formula, system, theory, remark, segregation energy referenced to the identical defect in bulk MoSi2 (negative values favor segregation) [eV]
diffusion of the pair of substitutional Sn and a vacancy on Si sites along the coincidence interface of tetragonal MoSi2(110) with Ti-terminated TiN(111), "matched at 4:9 surface cells, rotated by 0.1°, TiN strained by 0.9% and 0.6%", DFT-PBEsol, "the same calculation in r2SCAN missed its lab check; an idealized interface; may be too low, as the bulk's cell is small", -1.71
diffusion of the pair of substitutional Sb and a vacancy on Si sites along the (114)[1-10] symmetric tilt grain boundary in C11b MoSi2, -, DFT-r2SCAN, not checked against measurements, -3.20